DFT results

At the DFT (r2SCAN) level, ordered Sc0.5In0.25Ga0.25N [Amm2] (-2.4% uniaxial deformation along [100]) shows a ΔE vs. the undeformed cell of 4.550 meV/atom and an axial stress under uniaxial loading (tensile positive) of -4.317 GPa.

At the rev-vdW-DF2 level, ordered Ba0.5Sr0.5Pb2Te3 [C2/m] (-3.6% strain along the [010] axis, no transverse cell relaxation) shows a ΔE vs. the undeformed cell of 10.57 meV/atom and an axial stress under uniaxial loading (tensile positive) of -2.596 GPa.